crystal; space group; case; functional; remark; hole effective mass m_h* harmonically averaged over directions [mₑ]
Hf2O8TiZr; P2/m, No. 10; uniaxial strain ∥ [001]: +1.5%; WC; -; 2.011
Mo2SeTe7W2; P3m1, No. 156; -1% equibiaxial strain in (0001); rev-vdW-DF2; doubtful; 1.677